Calculated properties

Within PBEsol+D3(BJ), In3Ga2Sn2(100) (C2/m) (5.1 Å thin film) is found to have an electronic DOS in a window of about ±0.2 eV centered on the Fermi energy of 0.514 states/eV per atom.